Computed values

A neutral nitrogen-on-gallium antisite defect (N_Ga) in ordered In0.25Ga0.25Al0.5N (Cm, No. 8) (32-atom cell, chemical potentials of the pure elements) was studied in GGA-PBEsol, where its energy of formation equals 6.39 eV.